Computed values

trigonal ordered Ga$_{0.875}$Al$_{0.125}$Se$_{0.625}$S$_{0.375}$ (P3m1, No. 156) (at 3 GPa) was studied in HSE06+D3, where its calculated E$_g$ equals 1.7 eV. rhombohedral Cu$_3$NbSeTe$_3$ (R3m, No. 160) was studied in MACE-MPA-0+D3(BJ) (machine-learned potential), where its mean atomic volume equals 24 Å3/atom. hexagonal thallium copper selenide TlCuSe (P6$_3$/mmc, No. 194) was studied in BEEF-vdW (remark: doubtful: differences from other cells or methods may come from unequal k-meshes, smearings or other settings), where its Voigt–Reuss–Hill shear modulus equals 17.19 GPa, its Young's modulus (Voigt–Reuss–Hill average) equals 44.69 GPa, its C11 equals 80.07 GPa, its C12 equals 39.74 GPa, its C13 equals 20.09 GPa and its C33 equals 41.84 GPa. ZrGe (Pnma) (at 2 GPa) was studied in SCAN, where its mean atomic volume equals 18 Å3/atom. Mn2CuGe (P4/mmm) (spins parallel) was studied in AM05, where its maximum local spin moment equals 2.546 μB. Within HSE06, tetragonal Ni$_3$Ag intermetallic (I4/mmm, No. 139) (remark: doubtful: the run may have ended in a false, metastable or unconverged electronic or spin state) is found to have a net spin moment of 0.6 μ_B/atom. orthorhombic niobium aluminum nitride Nb$_3$AlN (Cmcm, No. 63) was studied in PBEsol, where its near-Fermi-level density of states (DOS, window half-width ≈ 0.2 eV) equals 0.580 states/eV per atom, its Voigt–Reuss–Hill shear modulus equals 94.64 GPa, its Young's modulus (Voigt–Reuss–Hill average) equals 246.5 GPa, its VRH Poisson's ratio equals 0.302, its longitudinal acoustic velocity (polycrystalline average) equals 6.733 km/s and its transverse sound velocity v$_t$ of the polycrystalline aggregate equals 3.586 km/s. Within r2SCAN, monoclinic Pd$_4$Cu$_3$Sn$_2$ intermetallic (C2/m, No. 12) (ε$_{biax}$ = -1% in the (100) plane) is found to have a maximum first-shell Sn–neighbour separation r$_{max}$ of 2.927 Å and a lattice strain Δd/d$_0$ of the (100) planes of 1.011 %. orthorhombic CH$_3$SiNO (Pnma, No. 62) was studied in MN15-L, where its calculated E$_g$ equals 6.3 eV. Within evGW0@r2SCAN, rhombohedral GeCl$_3$ (R$\bar{3}$, No. 148) (at 4 GPa) is found to have a calculated E$_g$ of 6.7 eV. Within r2SCAN, orthorhombic ordered MgSn$_{0.5}$Si$_{0.5}$N$_2$ (Ama2, No. 40) is found to have a mean atomic volume of 12 Å3/atom. Within HSE06, orthorhombic Ta$_6$V$_2$Pd intermetallic (Immm, No. 71) is found to have a mean atomic volume of 17 Å3/atom. Within r2SCAN, trigonal Ge$_3$Si$_2$C (P3m1, No. 156) (uniaxially strained by +3% along [0001], zero transverse strain) is found to have a mean nearest-neighbour (NN) spacing of 2.209 Å, a minimum first-shell coordination distance d$_{min}$ of Ge of 2.053 Å and a maximum first-shell Ge–neighbour separation r$_{max}$ of 2.537 Å. Within GFN1-xTB (tight binding), SiN2 (Pa-3) (+2.4% biaxial strain in the (001) plane) is found to have an E$_{strained}$ − E$_{unstrained}$ of 19.08 meV atom⁻¹ and an average in-plane normal stress (+ tensile, − compressive) of 15.64 GPa. CTe2 (Cmce) (at 6 GPa) was studied in rVV10, where its frequency of the lowest Γ-point optical mode (negative values denote imaginary frequencies) equals -45.99 cm^-1. Within BLYP, Mg2Pt2Si3 (C2/m) is found to have a near-Fermi-level density of states (DOS, window half-width ≈ 0.2 eV) of 0.286 states/eV per atom. monoclinic C$_3$H$_9$Br$_2$IS (C2/c, No. 15) was studied in DD-RSH-CAM, where its calculated lowest direct band-gap energy E$_{dir}$ equals 5.353 eV. tetragonal In$_3$PAs$_2$ (P4/mmm, No. 123) was studied in OFR2 (remark: doubtful: it includes the strain energy of another functional's geometry), where its formation energy per atom equals 0.2 eV atom⁻¹. Within PBEsol, Pb7HgSe7Te (P3m1) is found to have a calculated E$_g$ of 0.0 eV. Within PBEsol, orthorhombic barium zirconium titanium oxide Ba$_3$ZrTi$_2$O$_9$ (Amm2, No. 38) is found to have a conduction-band effective mass of 0.62 m_e. Within r2SCAN, monoclinic Ta$_8$Nb$_3$ intermetallic (C2/m, No. 12) (at 1.5 GPa) is found to have a near-Fermi-level density of states (DOS, window half-width ≈ 0.4 eV) of 1.283 states/eV per atom. Within r2SCAN, tetragonal WFe$_2$Ni intermetallic (P4/mmm, No. 123) is found to have a formation energy per atom of 0.2 eV atom⁻¹. C2H4S2 (Pna21) was studied in HSE06+D3, where its calculated E$_g$ equals 3.2 eV. Ir3Au (I4/mmm) was studied in OFR2, where its mean atomic volume equals 15 Å3/atom.